First-principles data

crystal & space group & case & method & remark & computed band gap [eV] & expt. \\
\hline
potassium magnesium hydride & Pm-3m & +1.5% biaxial strain in the (001) plane, other dimensions held & HSEsol & - & 3.34 & - \\
Al3PAs2 & Cmc21 & +3% uniaxial strain along [010], other dimensions held & HSE06@PBE & - & 2.25 & - \\
Ge6S3SeTe2 & C2/m & - & LDA & - & 0.00 & - \\
CrFeBi2 & P-3m1 & - & LDA & - & 0.00 & - \\
Li2CaSiO4 & P3121 & +2.4% uniaxial strain along [0001] & HSE06@PBE & - & 6.58 & - \\
silicon & Pm-3m & at 5 GPa & r²SCAN & - & 0.00 & Si (cubic, Fd-3m) at ambient pressure: band gap 1.11 eV \\
Co6NbTi & P4/mmm & -1.5% biaxial strain in the (001) plane & r²SCAN & - & 0.00 & - \\
O'3-NaNiO2 & C2/m & - & SCAN & - & 0.17 & - \\
PbF4 & I4/mmm & at 2 GPa & HSE06@PBE & - & 3.75 & - \\
magnesium hafnate & P4mm & on the lattice of MgTiO3 & GW (G0W0 from PBE) & - & 3.45 & - \\
c-boron nitride & - & +3% uniaxial strain along [111], other dimensions held & LDA & - & 4.37 & unstrained BN (cubic, F-43m): band gap 6.0 eV \\
SrLaGaO4 & I4mm & - & HSE06@PBE & - & 5.23 & - \\
Zn2STe & P-4m2 & -2.25% biaxial strain in the (110) plane & GW (G0W0 from PBE) & - & 1.58 & unstrained ZnS0.5Te0.5 (alloy): band gap 2.36 eV \\
PbSiC2 & P3m1 & -3% biaxial strain in the (0001) plane & r²SCAN & - & 0.49 & - \\
GaInSeTe & Ima2 & +0.75% biaxial strain in the (001) plane & LDA & - & 0.00 & - \\
NiRb2Te2 & Immm & +2% uniaxial strain along [010] & r2SCAN+rVV10 & - & 0.71 & - \\
Sn2SeTe & - & two-dimensional structure, +1% biaxial strain in its plane & HSE06@PBE & doubtful: the k-points may have missed a band edge, or a crossing of bands & 1.28 & - \\
rutile HfO2 & P42/mnm & +3.6% biaxial strain in the (001) plane & HSE06@PBE & - & 5.55 & HfO2 (phase not stated): band gap 5.6 eV (approximate, gate dielectric) \\
MgMnC2O6 & R-3 & - & HSE03 & - & 5.08 & - \\
Al2LuLaO6 & R32 & -1.2% biaxial strain in the (0001) plane & HSE06@PBE & doubtful: the result may have an error that comes from the set-up or the analysis & 7.24 & - \\
GeSi3O8 & C2 & at 16 GPa & LDA & - & 4.62 & - \\
lanthanum yttrium oxide & P3m1 & -1% biaxial strain in the (10-10) plane & HSE06@PBE & - & 5.84 & - \\
TiSiC2 & P63mc & on the lattice of MoSiC2 & PBE & - & 0.40 & - \\
BiBr3 & - & sheet & SCAN & - & 3.23 & - \\
PtRuGeSi & P21 & - & HSE03 & - & 0.00 & - \\
bismuth(III) sulfide & - & two-dimensional structure & HSE06 & - & 1.73 & - \\
sinoite (disilicon dinitride oxide) & - & - & HSE06 & - & 6.39 & - \\
Sr2SbNbO6 & P4/mmm & - & LDA & - & 0.00 & - \\
AgLa3SiS7 & P63 & -1.5% biaxial strain in the (0001) plane, other dimensions held & PBE & - & 1.94 & - \\
MoS2 & - & sheet, on the lattice of TaS2 & PBEsol & - & 0.00 & - \\
TiGeSi2N4O2 & P1 & +2% uniaxial strain along [010], other dimensions held & HSEsol & - & 3.93 & - \\
Sr2TlAsI2 & P-6m2 & +0.75% biaxial strain in the (0001) plane & HSE06 & - & 0.77 & - \\